Computed values

hydroxylated m-ZrO2(-111) slab with 4.5 bridge-bonded OH per nm² of surface, C atom (in C6H16HfN2; bonded to 2 H, N and C; one of 2 alike) of the adsorbed product of the step O-H* + O-Hf(NEtMe)3* → (O)2Hf(NEtMe)2* + HNEtMe (earlier: Hf(NEtMe)4 binds at O-H and loses NEtMe as HNEtMe), areal coverage of 0.75 per square nanometer; r²SCAN+rVV10 (remark: the product may have lower forms); smallest bonded C–H distance 1.09 Å; largest bond length d(C–H) 1.10 Å; bond distance R(C–N) 1.46 Å; C–C bond length 1.52 Å; height z (z = 0 at the top heavy atom of the adsorbate-free surface) 2.9 Å